| compound | symmetry | method | result |
|---|---|---|---|
| delafossite copper gallium oxide | - | r2SCAN, averaged at 300 K | ⟨mh*⟩ 2.02 m_e |
| BaGaSbO | R3m | r2SCAN, averaged at 300 K | ⟨mh*⟩ 0.43 m_e |
| BP | R3m | r2SCAN, averaged at 300 K | ⟨mh*⟩ 0.418 m_e |
| α-PbO2-type germanium dioxide | Pbcn | r2SCAN, averaged at 300 K | ⟨mh*⟩ 2.301 m_e |
| ZnSnGeO5 | C2/c | a calculation of effective masses (r2SCAN on HSE06's structure, without spin-orbit coupling) | ⟨mh*⟩ 2.39 m_e; DOS effective mass of electrons mde 0.29 m_e; lightest principal electron mass 0.28 m_e; heaviest principal electron mass 0.30 m_e; energy separation to the next conduction band at the CBM 3.78 eV; hole density-of-states effective mass 3.31 m_e |
| HgScI5 | I-4 | r2SCAN+rVV10, averaged at 300 K | ⟨mh*⟩ 1.10 m_e |
| beta-PbO | Pbcm | r2SCAN, averaged at 300 K | ⟨mh*⟩ 3.08 m_e |
| LiCaFeAs2 | P21/c | r2SCAN, averaged at 300 K | ⟨mh*⟩ 0.65 m_e |
| Zr2N2S | P63/mmc | r2SCAN, averaged at 300 K | ⟨mh*⟩ 0.51 m_e |
| zinc metagermanate | R-3c | a calculation of effective masses (r2SCAN on HSE06's structure, without spin-orbit coupling) | ⟨mh*⟩ 2.48 m_e; DOS effective mass of electrons mde 0.25 m_e; lightest principal electron mass 0.25 m_e; heaviest principal electron mass 0.25 m_e; energy separation to the next conduction band at the CBM 3.59 eV; hole density-of-states effective mass 4.40 m_e |
| NbSe2S2 | P-1 | r2SCAN+rVV10, averaged at 300 K | ⟨mh*⟩ 1.04 m_e |
| TlSbS2 | C2/c | r2SCAN, averaged at 300 K | ⟨mh*⟩ 0.68 m_e |
| PdTeBr2 | P-1 | r2SCAN+rVV10, averaged at 300 K | ⟨mh*⟩ 1.15 m_e |
| KCuMnS2 | I-4m2 | r2SCAN, averaged at 300 K | ⟨mh*⟩ 1.40 m_e |
| NiCr2S4 | C2/m | r2SCAN, averaged at 300 K | ⟨mh*⟩ 0.71 m_e |
| Sr3Mn4Hg2P6 | C2/m | r2SCAN+rVV10, averaged at 300 K | ⟨mh*⟩ 0.39 m_e |
| lithium cyanamide | I4/mmm | a calculation of effective masses (r2SCAN on HSE06's structure, without spin-orbit coupling) | ⟨mh*⟩ 1.32 m_e; DOS effective mass of electrons mde 0.90 m_e; lightest principal electron mass 0.55 m_e; heaviest principal electron mass 2.62 m_e; energy separation to the next conduction band at the CBM 1.88 eV; hole density-of-states effective mass 2.83 m_e |
| TaNbSe2Cl2 | Pmn21 | r2SCAN, averaged at 300 K | ⟨mh*⟩ 0.76 m_e |
| Zn2B2O5 | P-1 | r2SCAN, averaged at 300 K | ⟨mh*⟩ 6.20 m_e |
| tin disulfide | C2/m | a calculation of effective masses (r2SCAN on HSE06+D3's structure, without spin-orbit coupling) | ⟨mh*⟩ 1.33 m_e; DOS effective mass of electrons mde 0.80 m_e; lightest principal electron mass 0.27 m_e; heaviest principal electron mass 1.01 m_e; energy separation to the next conduction band at the CBM 1.17 eV; hole density-of-states effective mass 3.20 m_e |
| Cs2Sn2O3 | Pm-3m | r2SCAN+rVV10, averaged at 300 K | ⟨mh*⟩ 0.65 m_e |
| In3AsSe2S | Pmn21 | a calculation of effective masses (r2SCAN on HSE06+D3's structure, without spin-orbit coupling) | ⟨mh*⟩ 0.66 m_e; DOS effective mass of electrons mde 0.16 m_e; lightest principal electron mass 0.12 m_e; heaviest principal electron mass 0.22 m_e; energy separation to the next conduction band at the CBM 0.69 eV; hole density-of-states effective mass 1.37 m_e |
| As2Xe | P63/mmc | r2SCAN+D4, averaged at 300 K | ⟨mh*⟩ 0.98 m_e |
| Na2AgSbS3 | P21/m | r2SCAN, averaged at 300 K | ⟨mh*⟩ 1.26 m_e |